Computed values

Q: What does PBE+D4 give for the monoclinic CsAg3S2 (100) surface (space group C2/m, monoclinic) (film thickness 7.3 Å) (remark: doubtful: it includes the strain energy of another functional's geometry)?
A: The surface energy is 0.6 J/m2.

Q: What does DFT (PBE) give for the rhombohedral ScInN2 (11-20) surface (space group R-3m, rhombohedral) (film thickness 8.2 Å)?
A: The surface energy is 2.0 J/m2.

Q: What does MACE-MPA-0 (machine-learned potential) give for the rhombohedral InGaO3 (0001) surface (space group R-3, rhombohedral) (film thickness 18.8 Å)?
A: The surface energy is 1.2 J/m2.

Q: What does DFT (PBE) give for the tetragonal LaCuAl3 (100) surface (space group I4mm, tetragonal) (film thickness 4.3 Å)?
A: The surface energy is 1.3 J/m2.